Calculated properties

Formula & System & Theory & Length of the new Ti-Si bond in the product [Å] \\
\hline
hydrogen-passivated Si(100)-2×1 surface with one H bonded to each dimer Si atom & reaction Si-H* + Ti(OMe)4 → Si-Ti(OMe)3* + MeOH (ligand exchange on a hydrogen-ended surface), simulation cell of area 1.18 nm² & r²SCAN+rVV10 & 2.58 \\